Simulation summary

PBEsol ΔSCF on r2SCAN+rVV10 geometries gives a surface Hf atom (bonded to 6 O, and to O of the adsorbate; 1.6 Å below the adsorbate-free surface's top heavy atom) beside the adsorbed product of the step O-Hf(NEtMe)3* + H2O → O-Hf(NEtMe)2(OH)* + HNEtMe (earlier: Hf(NEtMe)4 binds at O-H and loses NEtMe as HNEtMe) on OH-terminated m-HfO$_2$($\bar{1}$11) (terminal OH: 2.3 nm⁻², bridging OH: 2.3 nm⁻²) (surface coverage 0.76 nm⁻²) (remark: its lab check passed, but had no case like this; its calibration, in a metal, may not carry over; the product may have lower forms; less sure for a transition metal in a compound) a Hf 4f7/2 core-electron binding energy (CEBE) from the adsorbate-free substrate's vacuum level on a scale anchored to one measured line of 21.11 eV.